PBE0-D3(BJ) gives the gas-phase reaction AlH2(NMe2) → AlH(NMe2) + H an Al-H bond length to the leaving ligand in the reactant of 1.583 Å, a summed Wiberg-Mayer bond order to the departing ligand of 0.92, a relaxed force constant (1/compliance constant) of the scissile bond of 213 N/m, a Q_Bader(L), L = leaving ligand, reactant geometry of -0.74 e and an electronic bond dissociation energy without fragment relaxation of 353 kJ/mol. PBE0-D3(BJ) predicts that the gas-phase reaction AlH2F → AlHF + H has an Al-H bond length to the leaving ligand in the reactant of 1.574 Å, a summed Wiberg-Mayer bond order to the departing ligand of 0.90, a relaxed force constant (1/compliance constant) of the scissile bond of 221 N/m, a Q_Bader(L), L = leaving ligand, reactant geometry of -0.72 e and an electronic bond dissociation energy without fragment relaxation of 348 kJ/mol. PBE0-D3(BJ) gives the gas-phase reaction AlH(NMe2)2 → Al(NMe2)2 + H an Al-H bond length to the leaving ligand in the reactant of 1.580 Å, a summed Wiberg-Mayer bond order to the departing ligand of 0.91, a relaxed force constant (1/compliance constant) of the scissile bond of 214 N/m, a Q_Bader(L), L = leaving ligand, reactant geometry of -0.74 e and an electronic bond dissociation energy without fragment relaxation of 360 kJ/mol.